Calculated properties

crystal	space group	system	method	remark	E_form [eV]
NbMoS2Se2	P3m1	neutral S_Mo defect, 24-atom host supercell, chemical potentials taken from the elemental phases	PBE+D3(BJ)	-	5.4
ordered Hf0.75Zr0.25O2	Amm2	neutral v_O defect (site 4 of 6), 24-atom host supercell, chemical potentials taken from the elemental phases	RPBE	doubtful: it includes the strain energy of another functional's geometry	5.7
Ga3Al2P5	Cm	neutral Ga-on-Al antisite (site 1 of 2), 30-atom cell, from the pure elements	r2SCAN meta-GGA	doubtful: it includes the strain energy of another functional's geometry	0.5
TiPBr	-	neutral v_Br defect in a sheet, 36-atom host supercell, chemical potentials taken from the elemental phases	DFT-LDA	doubtful: it includes the strain energy of another functional's geometry	3.3
tetragonal FeTe	P4/nmm	neutral Fe vacancy, 32-atom cell, Te-rich	r2SCAN+rVV10	-	0.5
ordered In0.5Ga0.5N	P3m1	neutral v_N defect (next to 3 Ga and 1 In), 36-atom host supercell, chemical potentials taken from the elemental phases	DFT (PBE)	doubtful: it includes the strain energy of another functional's geometry	2.3
B1 lead telluride	-	neutral v_Te defect, 32-atom supercell, Te-rich conditions	r2SCAN meta-GGA	-	2.3
hexagonal lanthanum oxysulfide	P-3m1	neutral v_S defect, 30-atom host supercell, chemical potentials taken from the elemental phases	r2SCAN meta-GGA	doubtful: it includes the strain energy of another functional's geometry	5.3